Calculated properties

| formula | symmetry | case | functional | remark | result |
|---|---|---|---|---|---|
| aluminum antimonide AlSb | F4̄3m | Rh_{Al} center | DD-RSH-CAM | - | zero phonon line (hole capture at charge -2) 1.25 eV; relaxation energy (hole capture at charge -2) 0.27 eV; mean phonon energy (hole capture at charge -2) 20 meV; lower bound on the Huang Rhys factor (hole capture at charge -2) 13.9; classical barrier to nonradiative capture (hole capture at charge -2) 0.89 eV; emission peak if radiative (hole capture at charge -2) 0.98 eV |
| amorphous In-Ga oxide (In:Ga = 1:5) | - | O atom (bonded to 1 In and 2 Ga; 2.40 Å from the defect) at an O vacancy (charge 0; the missing O was bonded to 3 Ga; nearest metals Ga at 1.5 Å, Ga at 1.5 Å, Ga at 3.4 Å, Ga at 3.7 Å and Ga at 3.7 Å) | r2SCAN | such values missed their lab check; a learned potential made the glass; includes a lasting rearrangement of the glass | quadrupole coupling C_Q of ¹⁷O 4.03 MHz; field-gradient asymmetry η 0.72 |
| initially unpassivated 4H-SiC(112̄0) with 7.5 nm⁻² adsorbed H | - | surface area of 1.07 nm² per cell | r²SCAN+rVV10 | from a provisional projection | mean ICOHP of the intact back bonds to Si before the modification (surface C bonded to 1 H of the added atoms) -8.57 eV; mean ICOHP of the intact back bonds to Si after the modification (surface C bonded to 1 H of the added atoms) -7.21 eV |
| tantalum carbide TaC | Fm3̄m | substitutional vanadium on the tantalum site, rich limits from the elemental reference phases or the onset of spontaneous vacancy formation, neglecting secondary compound phases | r2SCAN | not checked against measurements | solution energy (Ta-rich, V from bulk V) -0.51 eV; solution energy (C-rich, V from bulk V) -1.14 eV |
| cubic diamond (C) | - | Cr_{C} center, spin magnetic moments of 2 and 1 μB in charge states 0 and -1, respectively | DD-r²SCAN | such values missed their lab check | emission width at 0 K (electron capture at charge 0) 0.12 eV; emission width at 0 K (hole capture at charge -1) 0.12 eV |
| WC | P-6m2 | Ge migration by the vacancy mechanism, on W's site, paired with a vacancy of W | r2SCAN | this method missed its lab check | activation energy of diffusion at a fixed vacancy concentration 2.59 eV |
| diamond (Fd-3m) with 1.56% of the C atoms replaced by Sb (2.8×10²¹ cm⁻³) | - | without spin-orbit coupling, periodic arrangement of neutral dopant atoms, undoped bulk r2SCAN cell dimensions | TASK on r²SCAN geometries | not checked against measurements | Fermi level above the conduction band edge (undoped host with as many electrons in rigid bands) 0.440 eV; density of states at the Fermi level (undoped host with as many electrons in rigid bands) 1e+22 per eV per cm³ |
| Te segregant at the coincidence interface between Cu(111) and β-Si₃N₄(0001) | - | one solute per 0.50 nm² of interface, lattice-matched at 9:1 surface cells with a 0° twist, mismatch strain of -0.3% and -0.3% taken up by Si₃N₄ | RPBE | not checked against measurements; an idealized interface, with no sites tried inside the Si3N4 | segregation energy from a substitutional site in bulk Cu (negative if bound) (most stable site) -0.86 eV |
| penetration of atomic nitrogen into the silicon-terminated (111) surface of NiSi₂ | - | most weakly bound atom of a 5.9 atoms/nm² N adlayer (3 per cell), the rest remaining adsorbed, from its most stable subsurface site within 2.58 Å of the surface to its most stable site at a depth of 2.58–5.16 Å | rev-vdW-DF2 | not checked against measurements; the layer reconstructs the surface, and other reconstructions may be lower; a whole plane shifted sideways, so it may depend on the slab's size | overall barrier (without zero-point energy) 1.73 eV; zero-point correction to the barrier -0.03 eV; rate prefactor (300 °C) 9.1e+12 s⁻¹ |
| m-ZrO₂ | - | (Cl_{O}–F_{O}) defect complex, charge 0, on the O site with 3 Zr at 2.05 to 2.16 Å, atom: Zr with 5 O at 2.11 to 2.26 Å, 1 F at 2.32 Å and 1 Cl at 2.46 Å, 2.3 Å from the defect | PBEsol ΔSCF on r²SCAN geometries | such values missed their lab check, which had only other elements; less sure, as charge may have moved towards the hole | core-level Zr 3d binding-energy shift (relative to the perfect crystal) -1.73 eV |
| gaseous MoCl5(py)⁺ | - | singlet, cation of: pentachloro(pyridine)molybdenum | ωB97X-D3(BJ) | - | shortest Mo-Cl distance (center to ligand) 2.175 Å; longest Mo-Cl distance (center to ligand) 2.234 Å; Mo-N distance 2.311 Å; smallest Cl-Mo-Cl angle 89 degrees; largest Cl-Mo-Cl angle 165 degrees; smallest Cl-Mo-N angle 82 degrees |
| HfO₂:(Ba,Ta) in the polar Pca2₁ phase, on 6.25% and 12.5% of cation sites respectively | - | no applied stress, one SQS realization with cell contents Hf₂₆Ta₄Ba₂O₆₄ | r2SCAN | not checked against measurements | calculated band gap (counting any defect levels) 3.49 eV |
| hafnium zirconium oxide HfZrO₄ | Pc | (Ga_{Hf}–La_{Zr}) defect complex, polar orthorhombic, layer-by-layer Hf/Zr ordering on (001), defect charge -1, total spin 1/2, defect point group ≈ C1 | PBEsol on HSE06 geometries | this charge is never the stable one | net spin on all the Ga atoms 0.00 electrons; net spin on all the Hf atoms 0.00 electrons; net spin on all the La atoms 0.02 electrons; net spin on all the O atoms 1.00 electrons; net spin on all the Zr atoms -0.02 electrons |
| Sr/Hf co-substituted GaN in the layered hexagonal phase, kept flat, with cation-site fractions of 12.5% and 12.5%, respectively | - | no applied stress, one SQS realization with cell contents Ga₃₆Sr₆Hf₆N₄₈ | LDA | not checked against measurements | lattice constant a 3.451 Å; lattice constant c 4.701 Å |
| penetration of atomic hydrogen into the silicon-terminated (101̄2) surface of TaSi₂ | - | H adlayer of 9.8 atoms nm⁻² (10 per cell), least tightly bound atom moving from its most stable site on the surface into the most stable site in the top 2.15 Å, others staying on the surface, no tunneling | r²SCAN+rVV10 + harmonic transition-state theory on rescaled rev-vdW-DF2 geometries and vibrations | not checked against measurements; metastable, as a structure with another adatom moved lies lower | log10 of the rate constant in s⁻¹ (200 °C) -0.5; log10 of the rate constant in s⁻¹ (300 °C) 1.9; log10 of the rate constant in s⁻¹ (400 °C) 3.6 |
| bare Cu(110) | - | Zn atom (in C2H5Zn; bonded to C, and to 5 Cu of the surface) of the adsorbed product of the step ZnEt2 → ZnEt* + Et*, coverage 0.93 per nm² | PBEsol ΔSCF on r²SCAN+rVV10 geometries | not checked against measurements; the product may have lower forms | core-level Zn 2p3/2 binding-energy shift (relative to Zn bonded to 2 C in gaseous ZnEt2, after adding the adsorbate-free surface's work function) -2.74 eV |
| non-crystalline Ga-Zn oxide of metal composition Ga:Zn = 1:5 | - | O atom (bonded to 1 Ga and 3 Zn; 2.83 Å from the defect) at an O vacancy holding two H (charge 0; as two H on metals; the missing O was bonded to 2 Ga and 1 Zn; nearest metals Ga at 1.8 Å, Zn at 2.0 Å, Ga at 2.8 Å, Zn at 3.2 Å and Zn at 3.3 Å) | r2SCAN | not checked against measurements; a learned potential made the glass; includes a lasting rearrangement of the glass; with the core hole its sign may differ | initial-state O 1s binding-energy shift (relative to its element's mean in the defect-free film) 0.66 eV; initial-state O 1s binding-energy shift (relative to the same atom without the defect) 0.06 eV |
| reaction CH₂OH* → HCHO* + H* on Si-terminated ZrSi₂(021) (axes c < a < b) | - | - | rev-vdW-DF2 | - | O-H distance in the transition state (breaking bond) 1.37 Å; magnitude of the transition state's imaginary frequency (rigid slab) 1294 cm-1; net Bader charge on the adsorbate in the transition state -1.08 e; zero-point correction to the forward barrier -0.20 eV |
| diamond cubic Si | Fd-3m | Bi on Si's site next to interstitial F, net spin 0 μB at charge +2 and 1 μB at charge +1 | r2SCAN | one charge is never the lowest (negative U); the pair isn't bound at some charges | mass-weighted displacement ΔQ between the charge states (+2/+1) 1.81 amu^½ Å; largest displacement of an atom between the charge states (+2/+1) 0.29 Å |
| exchange reaction SnCl₄(g) + GeH₄(g) → SnHCl₃(g) + GeH₃Cl(g) | - | - | transition-state theory with Eckart tunneling on ωB97M-V//ωB97X-D3(BJ) | not checked against measurements | log10 of the rate constant in cm³ molecule⁻¹ s⁻¹ (100 °C, high-pressure limit) -33.3; log10 of the rate constant in cm³ molecule⁻¹ s⁻¹ (200 °C, high-pressure limit) -28.9; log10 of the rate constant in cm³ molecule⁻¹ s⁻¹ (300 °C, high-pressure limit) -26.0; log10 of the rate constant in cm³ molecule⁻¹ s⁻¹ (400 °C, high-pressure limit) -24.0 |
| OsAl intermetallic | Pm3̄m | - | PBEsol on rescaled r²SCAN geometries | not checked against measurements | bulk ballistic conductance per area at 300 K (along [110]) 1.37 ×10¹⁵ S/m² |
| amorphous In-Ga oxide (In:Ga = 1:2) | - | Ga atom (neighbours O at 1.78, 1.79, 1.83 and 1.93 Å; nearest metal In at 3.02 Å; 2.43 Å from the defect) at interstitial H (charge +1; as a hydroxyl; nearest metals Ga at 2.2 Å, Ga at 2.4 Å, Ga at 2.7 Å, Ga at 2.7 Å and Ga at 2.8 Å) | r²SCAN ΔSCF | not checked against measurements; a learned potential made the glass; includes a lasting rearrangement of the glass; without the cell's charged background, about 0.2 eV higher per unit of positive charge | core-level Ga 2p binding-energy shift (relative to its element's mean in the defect-free film) 0.02 eV |
| molybdenum silicide MoSi₂ | I4/mmm | chlorine interstitial migration, Cl onto Si site with Si pushed out, fastest direction in the (001) plane | PBEsol + harmonic transition-state theory on rescaled r²SCAN geometries and vibrations | not checked against measurements; one saddle of the network is mostly a move of host atoms, with an assumed prefactor; most of the impurity would be trapped at vacancies, so a measured diffusivity would be lower | log10 of the diffusivity in m²/s (100 °C) -26.4; log10 of the diffusivity in m²/s (400 °C) -17.4; log10 of the diffusivity in m²/s (800 °C) -13.1; activation energy of diffusion (Arrhenius slope at 400 °C) 1.51 eV; log10 of the diffusion prefactor D0 in m²/s (400 °C) -6.1 |
| (101) facet of SiO₂ (α-cristobalite) terminated by NH₂ at an areal density of 4.9 nm⁻² | - | band of the rock of CH3 bonded to C (mixed with the rock of CH2 bonded to C and N; the 3rd highest in wavenumber of 3 such; 2 modes per cell) at the reacting site after the step N-H* + Hf(NEtMe)4 → N-Hf(NEtMe)3* + HNEtMe, in-plane cell area of 1.6 nm² | r²SCAN+rVV10 | such values missed their lab check in r2SCAN+rVV10; one of several forms of this termination; the product may have lower forms | harmonic wavenumber (intensity-weighted mean) 793 cm-1; harmonic wavenumber with D in place of H 585 cm-1 |